Within r²SCAN, the Ca2RuTcO6(100) surface in P2_1/c, #14 is found to have a surface energy of 1.41 J/m².